Computed values

According to MACE-MPA-0 (machine-learned potential), monoclinic CdSn₅Te₆ (space group No. 12) ((001) in-plane biaxial strain of +2%) has a strain energy of 4.157 meV atom⁻¹ and a direction-averaged in-plane stress σ_ip (positive for tension) of 1.028 GPa.
At the EAM (force field) level, hexagonal NiAgPd₃Al (space group No. 187) shows a cell volume per atom of 15 Å³ per atom.
At the GGA-PBEsol level, tetragonal V₅Se₄ (space group No. 87) shows a cell volume per atom of 15 Å³ per atom.
According to r²SCAN, tetragonal CaNiO₂ (space group No. 123) (P = 8 GPa) (remark: doubtful: the run may have ended in a false, metastable or unconverged electronic or spin state) has a net spin moment of 0.1 Bohr magnetons per atom.
According to HSE, trigonal HgSiSe (space group No. 156) (P = 1 GPa) has a DOS within ~0.2 eV of E_F of 0.239 states/eV per atom and an average electron speed at the Fermi level of 9.667 10⁵ m/s.
At the HSE level, trigonal MoVTe₄ (space group No. 164) shows a maximum local spin moment of 1.450 μB.
At the mBEEF level, orthorhombic PbBe₃S₃Se (space group No. 25) shows a cell volume per atom of 19 Å³ per atom.
According to GGA-PBEsol, Pt3AlNi4 (space group Pmm2) has a net spin moment of 0.3 Bohr magnetons per atom.